crystal & case & theory & remark & vertical PL energy, valence band hole captured by the defect at q = -3 [eV] \\
\hline
m-HfO$_2$ & molybdenum dopant on a hafnium site (Mo$_\text{Hf}$), spin magnetic moments of 2 and 1 μB in charge states -2 and -3, respectively & r2SCAN & one charge is never the lowest (negative U); one charge would lose its carrier to a band; the host also self-traps holes; such energies were too low in their lab check & 3.51 \\